Q: What does DFT-r2SCAN give for MnFeRu<sub>2</sub> in Ama2?
A: The formation energy is 0.0 eV/atom.